First-principles data

the aqueous oxidation of the Si-H bond of SiH(GeH3)2-H (a cluster model of SiGe) by H2SO5, 3 further explicit waters, etchant at 1 mol/L, its parts already together, one-step oxidation by B3LYP-D4/C-PCM (remark: this method missed its lab check; B3LYP-D4 and ωB97M-V disagree, so the saddle may be misplaced) -> increase in Gibbs energy at 25 °C across the pair of points setting the barrier in ωB97M-V 97.9 kJ/mol
aqueous cleavage of the Zn-O bond of Zn(OH)(H2O)2-OZn(OH)(H2O)2 (a cluster model of an oxide of In, Ga, Zn or Sn, such as IGZO or ITO) by two HF, 3 further explicit waters, etchant at 1 mol/L, its parts already together, a path on which the metal first binds the new group by B3LYP-D4/C-PCM (remark: this method missed its lab check; the metal has fewer neighbors than in many solids, so may react far more easily than its film; the metal may hold too few waters; ωB97M-V's barriers on metals are below measured ones; forms with a further bridge, which can be much lower, were left out) -> increase in Gibbs energy at 25 °C across the pair of points setting the barrier in ωB97M-V 11.7 kJ/mol
breaking of the Si-N bond of the SiN_x model cluster Si(NHSiH$_{3}$)$_{2}$(OH)-NHSiH$_{3}$ by the H$_{3}$PO$_{4}$/H$_{3}$O⁺ pair in water, 3 further explicit waters, etchant at 1 mol/L, its parts already together, associative path by B3LYP-D4/C-PCM (remark: this method missed its lab check; ωB97M-V's Si-N barriers are far below those from measured etch rates) -> increase in Gibbs energy at 25 °C across the pair of points setting the barrier in ωB97M-V 44.5 kJ/mol
Si–Ge oxidation reaction between HO$_{2}$⁻ and the Si(GeH$_{3}$)$_{2}$F–GeH$_{3}$ molecular cluster model of SiGe in aqueous solution, 3 further explicit waters, etchant at 1 mol/L, multistep oxidation by B3LYP-D4/C-PCM (remark: this method missed its lab check; another of the molecules may react from a side branch more easily; ωB97M-V's barriers for Ge and SiGe are far above those from measured etch rates) -> increase in Gibbs energy at 25 °C across the pair of points setting the barrier in ωB97M-V 13.7 kJ/mol
HF$_{2}$⁻ attack on a Si(GeH$_{3}$)(SiH$_{3}$)(OH)-GeH$_{3}$ cluster representing SiGe with Si–Ge bond rupture in aqueous medium, 3 further explicit waters, etchant at 1 mol/L, associative path by B3LYP-D4/C-PCM (remark: this method missed its lab check; ωB97M-V's barriers for Ge and SiGe are far above those from measured etch rates) -> increase in Gibbs energy at 25 °C across the pair of points setting the barrier in ωB97M-V 64.6 kJ/mol
the aqueous cleavage of the Si-Ge bond of Si(GeH3)(OH)2-GeH3 (a cluster model of SiGe) by F⁻, no further explicit waters, etchant at 1 mol/L, associative path by B3LYP-D4/C-PCM (remark: this method missed its lab check; with so few waters the barrier may be far off; ωB97M-V's barriers for Ge and SiGe are far above those from measured etch rates) -> increase in Gibbs energy at 25 °C across the pair of points setting the barrier in ωB97M-V 35.0 kJ/mol
OH⁻ attack on a ScF$_{2}$(H$_{2}$O)-NHSc(OH)$_{2}$(H$_{2}$O) cluster representing ScN with Sc–N bond rupture in aqueous medium, 3 further explicit waters, etchant at 1 mol/L, hydrolysis by B3LYP-D4/C-PCM (remark: this method missed its lab check; the metal has fewer neighbors than in many solids, so may react far more easily than its film; the metal may hold too few waters; ωB97M-V's barriers on metals are below measured ones; forms with a further bridge, which can be much lower, were left out) -> increase in Gibbs energy at 25 °C across the pair of points setting the barrier in ωB97M-V 53.7 kJ/mol
H$_{2}$O$_{2}$ cleavage of the In-N bond in InCl$_{2}$(H$_{2}$O)-NHIn(OH)$_{2}$(H$_{2}$O), a cluster model of InN, in aqueous solution, with the O-O bond of H$_{2}$O$_{2}$ left intact, 3 further explicit waters, etchant at 1 mol/L, a path on which the metal first binds the new group by B3LYP-D4/C-PCM (remark: this method missed its lab check; the metal has fewer neighbors than in many solids, so may react far more easily than its film; the metal may hold too few waters; ωB97M-V's barriers on metals are below measured ones; forms with a further bridge, which can be much lower, were left out) -> increase in Gibbs energy at 25 °C across the pair of points setting the barrier in ωB97M-V 62.3 kJ/mol
the aqueous cleavage of the Si-C bond of SiF3-CH2CH2SiH3 (a cluster model of SiC or SiCO) by OH⁻, 3 further explicit waters, etchant at 1 mol/L, associative path by B3LYP-D4/C-PCM (remark: this method missed its lab check) -> increase in Gibbs energy at 25 °C across the pair of points setting the barrier in ωB97M-V 157.2 kJ/mol
OH⁻ attack on a SiH$_{2}$(GeH$_{3}$)-GeH$_{3}$ cluster representing SiGe with Si–Ge bond rupture in aqueous medium, 4 further explicit waters, etchant at 1 mol/L, associative path by B3LYP-D4/C-PCM (remark: this method missed its lab check; ωB97M-V's barriers for Ge and SiGe are far above those from measured etch rates) -> increase in Gibbs energy at 25 °C across the pair of points setting the barrier in ωB97M-V 62.9 kJ/mol
NH$_{3}$-assisted hydrolysis of the Si–N bond in the silicon nitride cluster model Si(NHSiH$_{3}$)$_{2}$(NH$_{2}$)-NHSiH$_{3}$ in aqueous solution, 3 further explicit waters, etchant at 1 mol/L, associative path by B3LYP-D4/C-PCM (remark: this method missed its lab check; ωB97M-V's Si-N barriers are far below those from measured etch rates) -> increase in Gibbs energy at 25 °C across the pair of points setting the barrier in ωB97M-V 81.1 kJ/mol
wet chemical oxidation of the Si-Si bond of Si(SiH$_{3}$)$_{2}$(OH)-SiH$_{3}$ (Si cluster model) with aqueous H$_{2}$O$_{2}$, 4 further explicit waters, etchant at 1 mol/L, multistep oxidation by B3LYP-D4/C-PCM (remark: this method missed its lab check) -> increase in Gibbs energy at 25 °C across the pair of points setting the barrier in ωB97M-V 91.0 kJ/mol
aqueous reaction Si(NHSiH$_{3}$)(OH)$_{2}$-NHSiH$_{3}$ + HF + H$_{3}$PO$_{4}$ (Si–N cleavage, silicon nitride cluster model), 3 further explicit waters, etchant at 1 mol/L, its parts already together, associative path by B3LYP-D4/C-PCM (remark: this method missed its lab check; ωB97M-V's Si-N barriers are far below those from measured etch rates) -> increase in Gibbs energy at 25 °C across the pair of points setting the barrier in ωB97M-V 35.2 kJ/mol
In-O bond breaking in In(OH)$_{2}$(H$_{2}$O)-OZn(OH)(H$_{2}$O)$_{2}$ by aqueous HCl, as a cluster model of an oxide of In, Ga, Zn or Sn (IGZO, ITO and the like), 3 further explicit waters, etchant at 1 mol/L, its parts already together, a path on which the metal first binds the new group by B3LYP-D4/C-PCM (remark: this method missed its lab check; the metal has fewer neighbors than in many solids, so may react far more easily than its film; the metal may hold too few waters; ωB97M-V's barriers on metals are below measured ones; forms with a further bridge, which can be much lower, were left out) -> increase in Gibbs energy at 25 °C across the pair of points setting the barrier in ωB97M-V 39.1 kJ/mol
neutral Si–O bond hydrolysis in SiF$_{3}$–OSiH$_{3}$ (SiO$_{2}$ cluster model) in water, no further explicit waters, etchant at 1 mol/L, associative path by B3LYP-D4/C-PCM (remark: this method missed its lab check) -> increase in Gibbs energy at 25 °C across the pair of points setting the barrier in ωB97M-V 116.5 kJ/mol
the aqueous oxidation of the Si-H bond of Si(OSiH3)2(SiH3)-H (a cluster model of silicon's native oxide) by H2O2 with HCl, 3 further explicit waters, etchant at 1 mol/L, its parts already together, one-step oxidation by B3LYP-D4/C-PCM (remark: this method missed its lab check) -> increase in Gibbs energy at 25 °C across the pair of points setting the barrier in ωB97M-V 114.1 kJ/mol
cleavage of the B–N bond between B(NH$_{2}$)$_{2}$ and NHB(NH$_{2}$)$_{2}$ by F⁻ (aq), cluster model of BN, 3 further explicit waters, etchant at 1 mol/L, associative path by B3LYP-D4/C-PCM (remark: this method missed its lab check) -> increase in Gibbs energy at 25 °C across the pair of points setting the barrier in ωB97M-V 126.0 kJ/mol
aqueous cleavage of the Ti-N bond of Ti(OOH)(OH)2-NHTi(OH)3 (a cluster model of titanium nitride in peroxide) by HO2⁻ (keeping its O-O bond), 3 further explicit waters, etchant at 1 mol/L, a path on which the metal first binds the new group by B3LYP-D4/C-PCM (remark: this method missed its lab check; the metal has fewer neighbors than in many solids, so may react far more easily than its film; the metal may hold too few waters; ωB97M-V's barriers on metals are below measured ones; forms with a further bridge, which can be much lower, were left out) -> increase in Gibbs energy at 25 °C across the pair of points setting the barrier in ωB97M-V 43.7 kJ/mol
Ge–Si bond oxidation by aqueous H$_{2}$O$_{2}$/HCl in the GeH$_{2}$(OH)-SiH$_{3}$ cluster model of SiGe, 3 further explicit waters, etchant at 1 mol/L, its parts already together, multistep oxidation by B3LYP-D4/C-PCM (remark: this method missed its lab check; ωB97M-V's barriers for Ge and SiGe are far above those from measured etch rates) -> increase in Gibbs energy at 25 °C across the pair of points setting the barrier in ωB97M-V 71.3 kJ/mol
cleavage of the Si–O bond by H$_{3}$PO$_{4}$ in water for the SiF$_{3}$-OSi(OH)$_{3}$ cluster model of SiO$_{2}$, 4 further explicit waters, etchant at 1 mol/L, associative path by B3LYP-D4/C-PCM (remark: this method missed its lab check; the vibrations don't confirm a saddle) -> increase in Gibbs energy at 25 °C across the pair of points setting the barrier in ωB97M-V 27.5 kJ/mol
aqueous cleavage of the Ge-O bond of Ge(GeH3)3-OH (a cluster model of germanium) by HF2⁻, 3 further explicit waters, etchant at 1 mol/L, associative path by B3LYP-D4/C-PCM (remark: this method missed its lab check) -> increase in Gibbs energy at 25 °C across the pair of points setting the barrier in ωB97M-V 43.5 kJ/mol
the aqueous cleavage of the In-N bond of InF2(H2O)-NHIn(OH)2(H2O) (a cluster model of InN) by H3PO4, 3 further explicit waters, etchant at 1 mol/L, a path on which the metal first binds the new group by B3LYP-D4/C-PCM (remark: this method missed its lab check; the metal has fewer neighbors than in many solids, so may react far more easily than its film; the metal may hold too few waters; ωB97M-V's barriers on metals are below measured ones; forms with a further bridge, which can be much lower, were left out) -> increase in Gibbs energy at 25 °C across the pair of points setting the barrier in ωB97M-V 70.0 kJ/mol
silicon nitride wet-etch step in which aqueous H$_{3}$O⁺ breaks the Si-N bond of the model cluster Si(NHSiH$_{3}$)(NH$_{2}$)$_{2}$-NH$_{2}$ by acid hydrolysis, 3 further explicit waters, etchant at 1 mol/L, associative path by B3LYP-D4/C-PCM (remark: this method missed its lab check; ωB97M-V's Si-N barriers are far below those from measured etch rates) -> increase in Gibbs energy at 25 °C across the pair of points setting the barrier in ωB97M-V 26.4 kJ/mol
aqueous oxidation of the Si-Si bond of SiH(OSiH3)2-SiH3 (a cluster model of silicon's native oxide) by ClO⁻, 3 further explicit waters, etchant at 1 mol/L, multistep oxidation by B3LYP-D4/C-PCM (remark: this method missed its lab check; only the oxidant's O transfer was searched, and its Cl transfer may be much faster) -> increase in Gibbs energy at 25 °C across the pair of points setting the barrier in ωB97M-V 42.3 kJ/mol
cleavage of the Si-C bond in SiF$_{3}$-C$_{2}$H$_{5}$ by aqueous F⁻, a cluster model for as-deposited and plasma-treated low-k dielectrics, 3 further explicit waters, etchant at 1 mol/L, associative path by B3LYP-D4/C-PCM (remark: this method missed its lab check) -> increase in Gibbs energy at 25 °C across the pair of points setting the barrier in ωB97M-V 140.5 kJ/mol
neutral Cd–Te bond hydrolysis in Cd(OH)(H$_{2}$O)$_{2}$–TeH (CdTe cluster model) in water, 3 further explicit waters, in pure water, hydrolysis by B3LYP-D4/C-PCM (remark: this method missed its lab check; the metal has fewer neighbors than in many solids, so may react far more easily than its film; the metal may hold too few waters; ωB97M-V's barriers on metals are below measured ones) -> increase in Gibbs energy at 25 °C across the pair of points setting the barrier in ωB97M-V 73.4 kJ/mol
Si nitride Si-N bond cleavage by HF$_{2}$⁻ (Si(NH$_{2}$)$_{3}$-NH$_{2}$ cluster, aqueous phase), 6 further explicit waters, etchant at 1 mol/L, associative path by B3LYP-D4/C-PCM (remark: this method missed its lab check; ωB97M-V's Si-N barriers are far below those from measured etch rates) -> increase in Gibbs energy at 25 °C across the pair of points setting the barrier in ωB97M-V 16.7 kJ/mol
the aqueous cleavage of the Si-H bond of Si(SiH3)3-H (a cluster model of silicon) by HF, 4 further explicit waters, etchant at 1 mol/L, associative path by B3LYP-D4/C-PCM (remark: this method missed its lab check) -> increase in Gibbs energy at 25 °C across the pair of points setting the barrier in ωB97M-V 107.1 kJ/mol
the aqueous cleavage of the Si-Sn bond of SiH2(OH)-SnH3 (a cluster model of SiGeSn) by HF2⁻, 3 further explicit waters, etchant at 1 mol/L, associative path by B3LYP-D4/C-PCM (remark: this method missed its lab check; rough, as its top isn't a saddle) -> increase in Gibbs energy at 25 °C across the pair of points setting the barrier in ωB97M-V 61.7 kJ/mol
hydrolytic cleavage of the Si-O bond in aqueous Si(CH$_{3}$)$_{3}$-OH (a cluster representing a low-k OSG dielectric), 3 further explicit waters, in pure water, direct path with no adduct by B3LYP-D4/C-PCM (remark: this method missed its lab check) -> increase in Gibbs energy at 25 °C across the pair of points setting the barrier in ωB97M-V 157.3 kJ/mol
the aqueous cleavage of the Si-O bond of Si(OSiH3)2(OH)-OH (a cluster model of SiO2) by acid hydrolysis with H3O⁺, 3 further explicit waters, etchant at 1 mol/L, associative path by B3LYP-D4/C-PCM (remark: this method missed its lab check; probably too high, as the hydronium must stay beside the bond) -> increase in Gibbs energy at 25 °C across the pair of points setting the barrier in ωB97M-V 76.1 kJ/mol
aqueous cleavage of the Si-O bond of Si-OH at a corner of the cube Si8O12, whose other corners bear H (a cluster model of SiO2) by F⁻, 3 further explicit waters, etchant at 1 mol/L, associative path by B3LYP-D4/C-PCM (remark: this method missed its lab check) -> increase in Gibbs energy at 25 °C across the pair of points setting the barrier in ωB97M-V 108.1 kJ/mol